tetragonal tantalum iron germanide (Ta4Fe5Ge) [P4/mmm] / MACE-MPA-0 (machine-learned potential) / bulk modulus 185 GPa
PdCoAu6 [I4/mmm] / PET-OMat-S (machine-learned potential) / bulk modulus 137 GPa
monoclinic yttrium scandium gallium oxide (Y3ScGa4O12) [Pm] / r2SCAN / bulk modulus 202 GPa
PbSnGePAs [P1] / PET-MAD-S 1.6 (machine-learned potential) / bulk modulus 45 GPa